compound	symmetry	functional	result
CsNaLi₂Se₂	P4mm	r²SCAN	electron band mass 0.33 mₑ
Ga₃AlSb₂As₂	Pmm2	r²SCAN	mean atomic volume 25.8 A^3/atom